Computed values

| Formula | Symmetry | System | Functional | Surface energy [J/m2] |
|---|---|---|---|---|
| Au2Sb2Sn(10-11) surface | R-3m | 10.6 Å thick film | r2SCAN | 0.67 |
| La5P4As | Immm | (001) surface, 10.6 Å film | SevenNet-l3i5 (machine-learned potential) | 1.15 |